First-principles data

We ran r2SCAN on HSE06 geometries on Ca incorporated on the Ga sublattice paired with P incorporated on the N sublattice in GaN (charge 0, spin 1/2, about C3v symmetry, nucleus: Ga with 3 N at 1.91 to 1.95 Å and 1 P at 2.23 Å, 2.23 Å from the atom with the most spin, mean of 3 alike) and found that its quadrupole coupling eQVzz/h of ⁶⁹Ga is 16.9 MHz and its net spin on the atom (in its Voronoi cell) is 0.003 electrons. We ran r2SCAN on HSE06 geometries on Ti incorporated on the Ga sublattice in β-Ga₂O₃ [C2/m] (charge 0, spin 1/2, on the Ga site with 6 O at a mean 2.00 Å, about Cs symmetry, nucleus: Ga with 4 O at 1.83 to 1.87 Å, 3.32 Å from the atom with the most spin) and found that its quadrupole coupling eQVzz/h of ⁶⁹Ga is 15.5 MHz and its net spin on the atom (in its Voronoi cell) is 0.001 electrons.